Calculated properties

[LDA] WNI, freestanding sheet (remark: doubtful): work function Φ = 5.30 eV
[PBEsol] WS₂, freestanding sheet: work function Φ = 5.65 eV
[r2SCAN+rVV10] NbMoSe2Te2, sheet, +3% biaxial strain in its plane (remark: doubtful): work function Φ = 5.08 eV
[PBE] ordered W₀.₅Mo₀.₅S₂, freestanding sheet, uniaxial strain εyy = +1.5%, y in-plane and ⊥ shortest lattice vector: work function Φ = 5.79 eV